{"compound": "hexagonal Ga2NaPt3", "space_group": "P6/mmm", "method": "r²SCAN", "highest Γ-point phonon frequency without LO–TO splitting [1/cm]": 259, "wavenumber of the softest optical phonon [1/cm]": 36, "vibrational frequency of sodium moving in phase with its own copies [1/cm]": 126.8}
{"compound": "tetragonal B2CCo2Y(112) slab", "space_group": "I4/mmm", "method": "r²SCAN", "E_vac − E_F [eV]": 3.90}
{"compound": "orthorhombic Ba2N3U(010) slab", "space_group": "Cmme", "method": "r²SCAN", "specific surface energy [J/m²]": 0.45}
{"compound": "rhombohedral FeMgMnO6Ta", "space_group": "R3", "method": "r2SCAN+U", "volume [Å^3/atom]": 10.9}
{"compound": "CuAu-ordered AgInSe2", "method": "HSE06", "formation energy from the elements [eV/atom]": -0.54, "measured": "AgInSe2 (I-42d): formation enthalpy -241.8 kJ/mol, or -0.6265 eV/atom"}
{"compound": "Ag2MgSiTe4", "space_group": "I-4", "system": "temperature: 300", "method": "Boltzmann equation in PBEsol", "isotropic average of κ_ph at room temperature from the Peierls-Boltzmann equation at the PBEsol level [W/(m·K)]": 1.03, "PBEsol Boltzmann-transport lattice thermal conductivity κ_l along the lowest-κ direction at room temperature [W/(m·K)]": 0.98, "ratio of highest to lowest directional lattice thermal conductivity at room temperature from the Boltzmann transport equation with PBEsol": 1.07, "PBEsol-BTE average phonon linewidth normalized by frequency at room temperature [%]": 3.48, "κ_C/(κ_P + κ_C) at room temperature (PBEsol phonon BTE) [%]": 7.98}
{"compound": "L12 Ni3Pt(110) slab", "space_group": "Pm-3m", "method": "r²SCAN", "specific surface energy [J/m²]": 2.26}
{"compound": "orthorhombic GaLaTe2", "space_group": "Cmcm", "system": "temperature: 300", "method": "Boltzmann equation in r2SCAN+rVV10", "⟨Γ/ω⟩ (phonon BTE, r2SCAN, 300 K) [%]": 1.16, "proportion of κ_L due to wave-like phonon tunnelling at room temperature (Boltzmann equation, r2SCAN) [%]": 2.25}
{"compound": "monoclinic AgHg5Pd6", "space_group": "P2/m", "method": "r2SCAN, with independent particles", "film extinction coefficient at 248 nm": 1.73, "Re(ñ) of the film at 248 nm": 1.72}
{"compound": "tetragonal AgTbTe2", "space_group": "P-421m", "method": "r2SCANh", "static ε_r": 17.2}
{"compound": "monoclinic O8Te2Zr", "space_group": "C2/c", "method": "r2SCAN, averaged at 300 K, over all directions", "average effective mass of holes [m_e]": 2.18}
{"compound": "rhombohedral NbPd2ScSn2(11-20) slab", "space_group": "R3m", "method": "r²SCAN", "specific surface energy [J/m²]": 1.73}
{"compound": "Kurrol's salt (NaO3P)", "space_group": "P21/c", "method": "r²SCAN", "κ_ph,a (300 K, r2SCAN BTE) [W/(m·K)]": 1.00, "lattice thermal conductivity along the b axis at room temperature (BTE, r2SCAN) [W/(m·K)]": 1.69, "r2SCAN BTE lattice thermal conductivity along c at room temperature [W/(m·K)]": 1.00, "r2SCAN BTE mean free path Λ_50 at 50% thermal conductivity accumulation at room temperature [nm]": 3.2, "direction-averaged phonon thermal conductivity of the isotopically pure crystal at room temperature from the Boltzmann transport equation with r2SCAN [W/(m·K)]": 1.21, "fractional four-phonon contribution to the inverse lifetime of heat-carrying phonons at room temperature from Boltzmann transport theory at the r2SCAN level [%]": 28.6}
{"compound": "trigonal NbV5", "space_group": "P-3m1", "method": "r²SCAN", "net magnetic moment μ [μ_B/atom]": 0.00}
{"compound": "cubic Laves phase Ni2Sc", "method": "r2SCAN, quasi-harmonic to first order", "average linear CTE at room temperature (r2SCAN) [ppm/°C]": 11.0, "mean α_L (r²SCAN, 300–1000 K) [ppm/°C]": 11.8, "r2SCAN-calculated mean Grüneisen constant at room temperature": 1.72, "thermal pressure coefficient αK_T at room temperature calculated with r²SCAN [MPa/K]": 5.02}
{"compound": "tetragonal GeScZn2", "space_group": "P4/mmm", "method": "r²SCAN", "net magnetic moment μ [μ_B/atom]": 0.00}